1. Ag2Zn2TeO6 in C2/m: r2SCAN with spin–orbit coupling SOC-corrected r2SCAN band gap 1.10 eV
2. CsRbAuH3 in P63/mmc: r2SCAN with spin–orbit coupling SOC-corrected r2SCAN band gap 2.36 eV